Calculated properties

- Zn2ZrMo4N8 (P2/m): r²SCAN V/N 10.5 Å3/atom
- Rb3KTe4 (rubidium potassium telluride) (#55): r2SCAN+rVV10 V/N 38.0 Å3/atom
- CsTa3Te3 (P21/m): rev-vdW-DF2 V/N 30.6 Å3/atom
- Pd2AgCd intermetallic (#139): r²SCAN V/N 16.5 Å3/atom
- Fe3Rh (Fm-3m): revTPSS V/N 12.2 Å3/atom
- ZrMo8O26 (zirconium molybdenum oxide) (#2): r²SCAN V/N 14.5 Å3/atom
- NaCd12In intermetallic (#226): r²SCAN V/N 23.9 Å3/atom
- Sr3NiO4 (strontium nickel oxide) (#62): r2SCAN+rVV10 V/N 14.8 Å3/atom